{"compound": "Hf6MnIr5", "space_group": "Immm", "method": "r2SCAN", "ρλ along the worst axis [×10⁻¹⁶ Ω m²]": 17.2}
{"compound": "Ta2V11", "space_group": "R-3m", "method": "r2SCAN", "ρλ along the worst axis [×10⁻¹⁶ Ω m²]": 22.2, "charge-current spin polarization P_j [%]": -12}
{"compound": "Sc3TiCo4", "space_group": "P4/mmm", "method": "r2SCAN", "ρλ along the worst axis [×10⁻¹⁶ Ω m²]": 16.5, "charge-current spin polarization P_j [%]": 56}
{"compound": "CsCuSbSe3", "space_group": "P21/m", "method": "r2SCAN+rVV10", "ρλ along the worst axis [×10⁻¹⁶ Ω m²]": 448}
{"compound": "CuTa2S4", "space_group": "P3m1", "method": "r2SCAN+rVV10", "ρλ along the worst axis [×10⁻¹⁶ Ω m²]": 876}
{"compound": "SrPt2Zn5", "space_group": "Immm", "method": "r2SCAN", "ρλ along the worst axis [×10⁻¹⁶ Ω m²]": 14.2}
{"compound": "CaPtSn", "space_group": "Pnma", "method": "r2SCAN", "ρλ along the worst axis [×10⁻¹⁶ Ω m²]": 32.7}
{"compound": "YSc2", "space_group": "C2/m", "method": "r2SCAN", "ρλ along the worst axis [×10⁻¹⁶ Ω m²]": 68.0}
{"compound": "Ag3Zn2Al", "space_group": "P4/mmm", "method": "r2SCAN", "ρλ along the worst axis [×10⁻¹⁶ Ω m²]": 12.3}
{"compound": "Sc3PdCu2Al3", "space_group": "P-62m", "method": "r2SCAN", "ρλ along the worst axis [×10⁻¹⁶ Ω m²]": 27.7}
{"compound": "Ag2ZnIn2", "space_group": "C2/c", "method": "r2SCAN", "ρλ along the worst axis [×10⁻¹⁶ Ω m²]": 13.2}
{"compound": "La5Ag3", "space_group": "P63/mcm", "method": "r2SCAN", "ρλ along the worst axis [×10⁻¹⁶ Ω m²]": 37.9}